compound; space group; system; functional; remark; surface energy [J/m2]
K2CuVSe4(011); Fddd, No. 70; -; r2SCAN; -; 0.17
Ga16Sn7TcO32; Cm; (11-2) surface; r2SCAN; may be polar; 0.93
NbMn2Ni9(001); P4/mmm, No. 123; -; r2SCAN; -; 2.34
VIr2Al8(121); Immm, No. 71; -; r2SCAN; -; 1.77
MgIn2Te4(101); I-4, No. 82; -; r2SCAN+rVV10; -; 0.48
Cu2PdTe6(101); P21/c, No. 14; -; r2SCAN+rVV10; -; 0.38
HfNiSi2(102); P4/nmm, No. 129; NM calculation; r2SCAN; -; 1.80
ZrVGe; I4/mmm; (001) surface; r2SCAN; -; 1.86